r²SCAN predicts that the 13 non-hydroxyl O atoms (those within 4 Å of the defect) at interstitial H (charge -1; as a hydroxyl; nearest metals Zn at 2.2 Å, In at 2.4 Å, In at 2.6 Å, In at 2.8 Å and Ga at 3.3 Å) in amorphous In-Ga-Zn oxide (In:Ga:Zn = 2:3:1) (remark: not checked against measurements; a learned potential made the glass; metals trap two of the electrons, and in HSE06 such forms are almost never as stable as charge +1; without the cell's charged background, about 0.2 eV higher per unit of positive charge) has an average initial-state O 1s core-level binding energy shift relative to the same atoms in the defect-free structure of -0.02 eV.

r²SCAN predicts that the 13 O atoms (those within 4 Å of the defect) at an O vacancy (charge 0; the missing O was bonded to 2 Ga and 1 Zn; nearest metals Ga at 1.5 Å, Ga at 1.6 Å, Zn at 3.3 Å, Ga at 3.3 Å and Ga at 3.5 Å) in amorphous Ga-Zn oxide (Ga:Zn = 2:1) (remark: not checked against measurements; a learned potential made the glass) has an average initial-state O 1s core-level binding energy shift relative to the same atoms in the defect-free structure of -0.11 eV.